With r2SCAN+U, we obtain for orthorhombic Sc2Mo3O12 a bulk elastic modulus of 33 GPa.

Calculations on Ti2Ge3Si (C222_1) with DFT (PBEsol) yield a magnetization M of 0.00 μB/atom.

Calculations on the Hf3Sb(110) surface (I-4) with RPBE yield an adsorption energy of intact H2O (RPBE) of -0.60 eV.

Calculations on Rh2AgZn3 (P4/mmm) with r2SCAN+rVV10 yield an elastic shear modulus of 68 GPa and an elastic modulus (E) of 178 GPa.

With DFT (r2SCAN), we obtain for the KCu4S4(10-11) surface (P-3m1) a surface formation energy of 0.38 J/m2.

With r2SCAN+rVV10, we obtain for AgPbSbTe3 (Imm2) an E_f of -0.20 eV atom⁻¹.

With r2SCAN+rVV10, we obtain for Ga2AlAsTe3 (Cm) an E_f of -0.42 eV atom⁻¹.

With a fit to the RPA's screening (on r2SCAN's bands), we obtain for SrPbSe2 (P4/mmm) a reciprocal screening length of 1.16 Å⁻¹.

Calculations on Ba8SrAu4ZrO16 (P1) with hybrid DFT (HSE06) yield a computed VBM–CBM gap of 2.98 eV.

With DD-r2SCANH with spin-orbit coupling, we obtain for KNbOI4 (C2) a computed VBM–CBM gap of 1.70 eV.

In the lab, Ni3S4 (Fd-3m) shows a density of 4.77 g/cm³ (polydymite). With DFT (r2SCAN), we obtain for polydymite (Ni3S4) a D_calc of 4.83 g/cm3, a formation energy ΔEcp relative to the most competing phases of -20 meV atom⁻¹, a cohesive energy of 4.15 eV atom⁻¹ and a total density of states (TDOS) at EF of 0.41 per eV per atom.

With DFT (r2SCAN), we obtain for interstitial O in Zn2Co3O8 (P63mc) a binding energy of a single interstitial O atom of -1.34 eV, an effective volume of one added oxygen atom of 6.1 Å^3, a change in the cell's net magnetic moment due to a single oxygen interstitial of 0.00 Bohr magnetons and an absolute value of the volume change upon addition of a single oxygen atom of 6.13 Å^3.

Calculations on Ho2CF2 (P-3m1) with r2SCAN+rVV10 yield an elastic shear modulus of 84 GPa and an elastic modulus (E) of 209 GPa.

Calculations on LiZnBO3 (Cc) with hybrid DFT (HSE06) yield a volume of 9.9 Å³/atom.

Calculations on GdTaO4 (P2/c) with r2SCAN+rVV10 yield a bulk elastic modulus of 165 GPa.

Calculations on the Y3MgO(100) surface (Pm-3m) with DFT (r2SCAN) (remark: on the Y2O side of (100), with the saddle 0.06 eV below the gas) yield a ΔE‡_diss from H2(g) (r²SCAN) of 0 eV.

Measurements on Bi2O3 (P21/c) find a cohesive energy of 1735.6 kJ/mol (298 K, standard enthalpy of atomisation). Measurements on Bi2O3 (α (bismite), P21/c) find a density of 9.371 g/cm³ (X-ray). Calculations on HP-Bi2O3 (P31c) with r2SCAN+rVV10 yield a D_calc of 9.99 g/cm3, a formation energy ΔEcp relative to the most competing phases of 27 meV atom⁻¹ and a cohesive energy of 4.05 eV atom⁻¹.

Calculations on the (010) surface of NaNbO3 (phase Q) with DFT (r2SCAN) yield a surface formation energy of 0.91 J/m2.

Calculations on the Zr3Zn3C(311) surface (Fd-3m) with DFT (r2SCAN) yield a surface formation energy of 2.03 J/m2.

Calculations on HfMn6Sn6 (P6/mmm) with DFT (r2SCAN) yield an E_f of -0.10 eV atom⁻¹.

With r2SCAN+rVV10, we obtain for the SnGe3(100) surface (P-4m2) a surface formation energy of 1.08 J/m2.

With DFT (r2SCAN), we obtain for the Ba2SiTe4(10-1) surface (P2_1/m) (remark: on (10−1), next to Ba and Te) an energy barrier for H2 dissociation from the molecularly adsorbed state (r²SCAN) of 2.66 eV, a ΔE‡_diss from H2(g) (r²SCAN) of 2.589 eV, an E_ads(dissociated H2, adjacent fragments, r2SCAN) of 2.07 eV and a r²SCAN transition state energy for dissociative chemisorption of H2 of 2.59 eV.

Calculations on LiGe3SbTe5 (R3m) with DFT (r2SCAN) yield a magnetization M of 0.00 μB/atom.

Calculations on LiCr2B6 (P6/mmm) with DFT (r2SCAN) yield an elastic shear modulus of 201 GPa and an elastic modulus (E) of 443 GPa.